orthorhombic Mg1 Sc1 Zn10 [Pmmm] by DFT-r2SCAN -> PDOS(E_F) of scandium 3d orbitals per eV per atom of Sc 1.15, PDOS(E_F) of zinc 3d orbitals per eV per atom of Zn 0.007
cubic Br2 Hg3 Te2 [I2₁3] by r2SCAN+rVV10 -> bulk modulus 23 GPa
monoclinic La5 Rh1 [C2/m] by DFT-r2SCAN -> elastic constant C11 47.1 GPa, elastic constant C12 16.8 GPa, elastic constant C13 11.3 GPa, elastic constant C22 71.9 GPa, elastic constant C23 13.4 GPa, elastic constant C33 37.2 GPa
Mg9InBi2 [P4/mmm] by DFT-r2SCAN -> free-carrier plasma energy without interband screening 5.92 eV, minimum unscreened ħω_p over polarizations 5.25 eV, lowest plasmon frequency 11.92 eV, LSPR quality factor −ε′/ε″ (λ = 633 nm) 0.55, solar absorptance of an opaque sample 26 %, T_lum (film thickness 10 nm) 15 %